compound  symmetry  theory  result
Sr2RhSnO6  P21/c  DFT (r2SCAN)  Rh 4d PDOS per atom integrated over occupied states 7.0; centroid of the occupied Rh 4d PDOS (E_VBM = 0) -3.23 eV; Sn 5s PDOS per atom integrated over occupied states 0.6; centroid of the occupied Sn 5s PDOS (E_VBM = 0) -7.72 eV; Sn 5p PDOS per atom integrated over occupied states 0.9; centroid of the occupied Sn 5p PDOS (E_VBM = 0) -4.99 eV
trigonal Gd2SiAt2  P-3m1  r²SCAN+rVV10  At 6p PDOS per atom integrated over occupied states 5.2; centroid of the occupied At 6p PDOS (E_VBM = 0) -2.99 eV
monoclinic MgRhGa2  P21/c  DFT (r2SCAN)  Rh 4d PDOS per atom integrated over occupied states 8.5; E_F-referenced center of mass of the occupied Rh 4d partial DOS -3.01 eV; Ga 4s PDOS per atom integrated over occupied states 1.2; E_F-referenced center of mass of the occupied Ga 4s partial DOS -6.98 eV; Ga 4p PDOS per atom integrated over occupied states 2.4; E_F-referenced center of mass of the occupied Ga 4p partial DOS -3.72 eV
YRhAl  Pnma  DFT (r2SCAN)  Y 4d PDOS per atom integrated over occupied states 2.0; E_F-referenced center of mass of the occupied Y 4d partial DOS -2.42 eV; Rh 4d PDOS per atom integrated over occupied states 8.5; E_F-referenced center of mass of the occupied Rh 4d partial DOS -2.60 eV; Al 3p PDOS per atom integrated over occupied states 2.1; E_F-referenced center of mass of the occupied Al 3p partial DOS -2.80 eV
CuMg14CoO16  Pmmm  r²SCAN+U  Cu 3d PDOS per atom integrated over occupied states 9.3; centroid of the occupied Cu 3d PDOS (E_VBM = 0) -2.59 eV; Co 3d PDOS per atom integrated over occupied states 7.2; centroid of the occupied Co 3d PDOS (E_VBM = 0) -3.65 eV; O 2p PDOS per atom integrated over occupied states 5.5; centroid of the occupied O 2p PDOS (E_VBM = 0) -3.76 eV
tetragonal Ba2Pd4In3Sn  P-4m2  DFT (r2SCAN)  Ba 5p PDOS per atom integrated over occupied states 6.0; E_F-referenced center of mass of the occupied Ba 5p partial DOS -13.58 eV; Pd 4d PDOS per atom integrated over occupied states 9.4; E_F-referenced center of mass of the occupied Pd 4d partial DOS -2.92 eV; In 5s PDOS per atom integrated over occupied states 1.4; E_F-referenced center of mass of the occupied In 5s partial DOS -5.47 eV
monoclinic ZnAl2Cl8  C2/m  r²SCAN+rVV10  Zn 3d PDOS per atom integrated over occupied states 10; centroid of the occupied Zn 3d PDOS (E_VBM = 0) -5.19 eV; Al 3p PDOS per atom integrated over occupied states 1.5; Cl 3p PDOS per atom integrated over occupied states 5.5; centroid of the occupied Cl 3p PDOS (E_VBM = 0) -1.61 eV
orthorhombic SnSeS  Pmn21  r²SCAN+rVV10  Sn 5s PDOS per atom integrated over occupied states 1.2; centroid of the occupied Sn 5s PDOS (E_VBM = 0) -7.58 eV; Sn 5p PDOS per atom integrated over occupied states 2.0; Se 4p PDOS per atom integrated over occupied states 4.4; centroid of the occupied Se 4p PDOS (E_VBM = 0) -1.91 eV; S 3p PDOS per atom integrated over occupied states 4.6
orthorhombic La4Co3Cu  Pmm2  DFT (r2SCAN)  Cu 3d PDOS per atom integrated over occupied states 9.6; E_F-referenced center of mass of the occupied Cu 3d partial DOS -3.49 eV
monoclinic CsCo2P6O18  C2/m  r²SCAN+U  Cs 5p PDOS per atom integrated over occupied states 6.0; E_F-referenced center of mass of the occupied Cs 5p partial DOS -7.01 eV; Co 3d PDOS per atom integrated over occupied states 6.9; E_F-referenced center of mass of the occupied Co 3d partial DOS -4.04 eV; P 3p PDOS per atom integrated over occupied states 1.0; E_F-referenced center of mass of the occupied P 3p partial DOS -6.61 eV
triclinic VO(SO4)·6H2O  P-1  r²SCAN+U+rVV10  V 3d PDOS per atom integrated over occupied states 3.0; centroid of the occupied V 3d PDOS (E_VBM = 0) -2.91 eV; H 1s PDOS per atom integrated over occupied states 0.4; centroid of the occupied H 1s PDOS (E_VBM = 0) -8.16 eV; S 3p PDOS per atom integrated over occupied states 1.2; centroid of the occupied S 3p PDOS (E_VBM = 0) -6.86 eV
tetragonal CaCu2SiSe4  I-42m  DFT (r2SCAN)  Cu 3d PDOS per atom integrated over occupied states 9.8; centroid of the occupied Cu 3d PDOS (E_VBM = 0) -1.74 eV; Si 3p PDOS per atom integrated over occupied states 2.3; Se 4p PDOS per atom integrated over occupied states 4.8; centroid of the occupied Se 4p PDOS (E_VBM = 0) -3.56 eV
tetragonal Ti2Pd2In  P4/mbm  DFT (r2SCAN)  In 5p PDOS per atom integrated over occupied states 2.5; E_F-referenced center of mass of the occupied In 5p partial DOS -3.03 eV
cubic Mn2MoAl  Fm-3m  DFT (r2SCAN)  Mn 3d PDOS per atom integrated over occupied states 5.7; E_F-referenced center of mass of the occupied Mn 3d partial DOS -2.90 eV; Mo 4d PDOS per atom integrated over occupied states 5.4; E_F-referenced center of mass of the occupied Mo 4d partial DOS -2.79 eV; Al 3p PDOS per atom integrated over occupied states 2.7; E_F-referenced center of mass of the occupied Al 3p partial DOS -3.34 eV
orthorhombic BaYb2O4  Pnma  DFT (r2SCAN)  O 2p PDOS per atom integrated over occupied states 5.0; centroid of the occupied O 2p PDOS (E_VBM = 0) -2.37 eV
tetragonal LaNiRhGaP  P4/nmm  DFT (r2SCAN)  P 3p PDOS per atom integrated over occupied states 3.5; E_F-referenced center of mass of the occupied P 3p partial DOS -4.60 eV